bismuth tantalum oxide BiTaO₄ (P2/c, no. 13) by r2SCAN => enthalpy of formation -2.40 eV per atom
NbMo₂SiC₄ (P3m1, no. 156) by optB86b-vdW => enthalpy of formation 0.12 eV per atom
Ir-Mg compound Ir₂Mg₃ (P3̄m1, no. 164) by BEEF-vdW => mean atomic volume 18.6 A^3/atom
LaAu4ZnIn (I-4m2) by SevenNet-l3i5 (machine-learned potential) => bulk elastic modulus 95 GPa
ordered Ta₂Ge₀.₅Si₀.₅ (I422, no. 97) by PET-OMat-S (machine-learned potential) => mean atomic volume 16.6 A^3/atom
BaPdO3 (P6322) by HSE06 (remark: doubtful) => conduction-band effective mass 1.86 m_e
Zr-Ta-Sn compound Zr₂TaSn (Cmcm, no. 63) by HISS => calculated band gap 0.00 eV
Fe6Co4NiPd (C2/m) by SCAN+rVV10 (remark: doubtful: it includes the strain energy of another functional's geometry) => energy of mixing ΔE_mix (reference states: Fe₃Co₂Ni and Fe₃Co₂Pd, both in space group Cmmm) 13.00 meV atom⁻¹
Ag₃TaSSe₃ (R3m, no. 160), ε_biax = -2.25% in the (0001) plane, all other strains zero by HSE06+BSE => binding energy Eb of the lowest-energy direct exciton 0.551 eV
Mg-Au-Ga compound MgAuGa (F4̄3m, no. 216) by SCAN => electronic density of states near the Fermi level (within about 0.4 eV) 0.368 states/eV per atom
strontium gold copper germanide SrAu₂CuGe (Imm2, no. 44) by rVV10 => electronic density of states near the Fermi level (within about 0.2 eV) 0.429 states/eV per atom
AuIn2 (Fm-3m), +0.8% uniaxial strain along [111] by HISS (remark: without LO-TO splitting) => maximum zone-center phonon frequency (no LO-TO splitting) 122 cm-1